Computed values

1. As1 Bi1 Rh2 Ti2 (#115): HSE06 hybrid DFT Debye temperature from elastic constants 321.1 K
2. NaSnAs (P3m1): DFT (PBEsol) Debye temperature from elastic constants 211.1 K
3. Bi1 Sb1 Ti2 Zr2 (#63): PET-OMat-S (machine-learned potential) Debye temperature from elastic constants 218.6 K
4. Ge1 Mo2 Si3 (#99): HSE06 hybrid DFT Debye temperature from elastic constants 716.6 K
5. RbKAuAs (P21/m): HSE06 hybrid DFT Debye temperature from elastic constants 137.7 K
6. Cd2 Hg1 Mg1 Se4 (#25): DFT (PBEsol) Debye temperature from elastic constants 179.1 K
7. NaIrS2 (R-3m): DFT (PBEsol) Debye temperature from elastic constants 307.7 K
8. VPd2Ag (Fmmm): PET-OMat-S (machine-learned potential) Debye temperature from elastic constants 337.6 K
9. Sr2PdPtBi2 (Pc): HSE06 hybrid DFT Debye temperature from elastic constants 169.1 K
10. C1 N1 V2 (#38): HSE06 hybrid DFT Debye temperature from elastic constants 814.1 K
11. Cs1 Na1 S2 Zn1 (#119): DFT (PBEsol) Debye temperature from elastic constants 227.4 K
12. Ge2 Si1 Sn3 (#44): GFN1-xTB (tight binding) Debye temperature from elastic constants 240.4 K
13. Li1 Ta2 (#11): DFT (PBEsol) Debye temperature from elastic constants 200.4 K
14. Ca1 F1 O1 (#12): DFT (PBEsol) Debye temperature from elastic constants 519.9 K
15. C1 N3 V1 W3 (#25): DFT (PBEsol) Debye temperature from elastic constants 648.6 K
16. Au1 Mo1 Zr2 (#123): DFT (PBEsol) Debye temperature from elastic constants 247.0 K
17. Br1 Cl2 Rb1 (#166): r2SCAN meta-GGA Debye temperature from elastic constants 150.8 K
18. Si6 Ti1 V2 (#21): DFT (PBEsol) Debye temperature from elastic constants 796.5 K
19. BaSrIrNiO6 (F-43m): MACE-MPA-0 (machine-learned potential) Debye temperature from elastic constants 410.5 K
20. Al5N2PAs2 (Cm): PET-OMat-S (machine-learned potential) Debye temperature from elastic constants 526.1 K
21. Ba1 Ga2 O4 (#88): HSE06 hybrid DFT Debye temperature from elastic constants 291.1 K
22. Ga1 Ge1 Mg2 (#160): DFT (PBEsol) Debye temperature from elastic constants 196.9 K
23. PdNiB2 (Pmn21): DFT (PBEsol) Debye temperature from elastic constants 496.2 K
24. Li2SiS3 (Cc): SevenNet-l3i5 (machine-learned potential) Debye temperature from elastic constants 346.1 K